Q: What does DFT-HSE06 give for the Si⁰ → Si²⁺ → O hop of H in Si(001)/SiO₂ interface model B (entry 20, d_Si-Si = 2.36 Å, θ_Si-O-Si = 142°, q = +1)?
A: The formation energy (references: atom in bulk crystalline Si, host with the same charge) is -1.44 eV, the E_final − E_initial for the jump is 0.0718 eV and the migration energy is 1.63 eV.